V3WRe3Os2Al [I4/mmm], (100) surface by r2SCAN => surface energy 3.2 J/m²
zirconium dialuminide (ZrAl2) [Cmmm], (311) face by r2SCAN => surface energy 1.6 J/m²
Cu6Li11NaSn6 [P3m1], (0001) face by r2SCAN+rVV10 => surface energy 0.4 J/m²
Ti3Os5Ge2 [R-3m], (10-10) surface by r2SCAN => surface energy 3.0 J/m²
B7C4N7 [Cc], (130) face by r2SCAN => surface energy 2.6 J/m²
MgN4Re2 [Pbcn], (201) face by r2SCAN => surface energy 2.1 J/m²
Pb13S14Tc [R-3], (2-1-13) face by r2SCAN+rVV10 => surface energy 0.4 J/m²
Ba3GeO5 [P4/ncc], (100) face by r2SCAN => surface energy 0.7 J/m²